Calculated properties

zincblende gallium antimonide, Al interstitial | r2SCAN+rVV10 | QTAIM charge of the Al atom with the defect in the +1 charge state: 0.67 e
ceria (cerium dioxide) (Fm-3m), Al interstitial | r2SCAN | QTAIM charge of the Al atom with the defect in the +3 charge state: 2.55 e
a-Al2O3 with an areal fluorine density of 7.2×10¹⁴ cm⁻², top Al atom (originally bonded to 2 O and 2 F) carrying 2 C2H5 (the surface has 2 F fewer), in-plane supercell area: 1.11 nm2 | r2SCAN+rVV10 (remark: a state may be metastable; one patch of a glass that a learned potential made; the surface is metastable, as it has a lower form) | QTAIM charge of the Al atom: 2.45 e | overall QTAIM (Bader) charge of the ligands: -1.53 e | Al atom outward displacement: 0.67 angstrom | shortest Al-surface bond distance, d_min: 1.85 angstrom | residual coordination number of the Al atom to the surface: 2
α-AlF3(01-12) carrying one AlF3 adspecies, added Al atom (originally bonded to 5 F) carrying 2 acac (the surface has 2 F fewer), in-plane supercell area: 1.92 nm2 | r2SCAN+rVV10 (remark: a state may be metastable) | QTAIM charge of the Al atom: 2.62 e | overall QTAIM (Bader) charge of the ligands: -1.65 e | Al atom outward displacement: 0.69 angstrom | shortest Al-surface bond distance, d_min: 1.76 angstrom | residual coordination number of the Al atom to the surface: 2
cubic boron arsenide (F-43m), Al interstitial | r2SCAN | QTAIM charge of the Al atom with the defect in the +3 charge state: 2.42 e | QTAIM charge of the Al atom with the defect in the +2 charge state: 2.31 e | QTAIM charge of the Al atom with the defect in the +1 charge state: 2.22 e
alpha-SnO (P4/nmm), Al on Sn's site | r2SCAN+rVV10 | QTAIM charge of the Al atom with the defect in the +1 charge state: 2.51 e
cubic gallium(III) arsenide, Al interstitial | r2SCAN (remark: the guest may have taken a host atom's site) | QTAIM charge of the Al atom with the defect in the +1 charge state: 2.09 e
amorphous AlOF, top Al atom (originally bonded to 4 F and 2 O) carrying 2 I (the surface has 2 F fewer), in a rebuilt form of the surface, 1.39 nm² cell | r2SCAN+rVV10 (remark: a state may be metastable; one site of one small amorphous model) | QTAIM charge of the Al atom: 2.54 e | overall QTAIM (Bader) charge of the ligands: -1.45 e | Al atom outward displacement: -0.08 angstrom | shortest Al-surface bond distance, d_min: 1.82 angstrom | residual coordination number of the Al atom to the surface: 4
Al on Ta's site in a stack of amorphous HfO2 between TaN(001) electrodes, in the electrode's outer plane at interface 1, at a site bonded to 5 N + 1 O, 8.0×10¹³ per cm² | LAK (remark: one site in one model) | aluminum Bader charge: 2.51 e
Al_Ti in the TiN(001)/m-HfO2(010)/TiN(001) stack with 7.5 excess O per nm², electrode termination layer at interface 1, bonded to 5 N and 1 O atoms, sheet density 9.4×10¹³/cm² | LAK (remark: one site in one model) | aluminum Bader charge: 2.54 e
Al on Mo's site in a stack of amorphous Al2O3 between Mo(110) electrodes, electrode termination layer at interface 1, bonded to 3 Al and 10 Mo atoms, sheet density 8.9×10¹³/cm² | HSE06 (remark: one site in one model) | aluminum Bader charge: 0.83 e
substitutional Al at the Ti site in an amorphous HfO2 stack between Ti3AlC(001) electrodes, 7.2×10¹³ cm⁻² in the electrode's outermost atomic plane at interface 1, on a site with bonds to 4 Al, 1 C and 1 O | PBEsol (remark: one site in one model) | aluminum Bader charge: 1.34 e